Calculated properties

α2-Ti<sub>3</sub>Ga, +1.5% (0001) biaxial strain by PBEsol => ε<sub>zz</sub> (z normal to the (0001) plane) -0.926 %
monoclinic hafnium zirconium oxide HfZr<sub>2</sub>O<sub>6</sub> [C2], under uniaxial strain of -1.2% in the [100] direction by PBEsol => longest center-to-vertex distance in the O coordination polyhedron 1.958 Å, average transverse strain 0.461 %
InGa3Al2N6 [P3m1] by SevenNet-0 (machine-learned potential) => stiffness matrix element C44 75.04 GPa, VRH Poisson's ratio 0.293, hardness (Vickers, empirical estimate) 12.73 GPa, aggregate compressional wave velocity V<sub>P</sub> 7.351 km s⁻¹, aggregate shear-wave velocity V<sub>S</sub> 3.980 km s⁻¹, Debye temperature Θ<sub>D</sub> from the average sound velocity 577.3 K
B2 CoAl [Pm-3m] by PBE => electronic density of states near the Fermi level (within about 0.2 eV) 0.453 states/eV per atom, average v<sub>F</sub> 3.059 10⁵ m/s, Hill shear modulus 109.3 GPa, polycrystalline Young's modulus (Hill) 272.4 GPa, stiffness matrix element C11 272.9 GPa, stiffness matrix element C44 146.3 GPa; vs lab value: Young's modulus = 300 GPa (B2, 250 K)
tetragonal strontium cobalt tungstate by LDA (remark: doubtful) => electronic density of states near the Fermi level (within about 0.2 eV) 0.245 states/eV per atom, spin polarisation in the vicinity of the Fermi level 66.89 %
VNbO4 [Cmmm], +3% biaxial strain in the (001) plane by HSEsol => largest on-site spin moment 1.830 μ_B
Na2PdC2 [P-3m1], -1.2% biaxial strain in the (0001) plane by GLLB-SC => average electron effective mass 0.30 m0
FeNbS4 [Pm] by PBE => calculated band-gap energy 0.00 eV